Computed values

| Crystal | Functional | Remark | log10 k_fwd (s⁻¹) at 200 °C | log10 k_fwd (s⁻¹) at 300 °C | log10 k_fwd (s⁻¹) at 400 °C | log10 of the reverse reaction rate per site in s⁻¹ at unit coverages and 300 °C |
|---|---|---|---|---|---|---|
| decomposition of adsorbed HfBr2 to adsorbed HfBr and adsorbed Br on silicon-terminated HfSi(210) (indexed with b < c < a) | harmonic transition-state theory on optB88-vdW//rev-vdW-DF2 | the same calculation in rev-vdW-DF2 missed its lab check on barriers | 1.1 | 3.1 | 4.5 | 11.6 |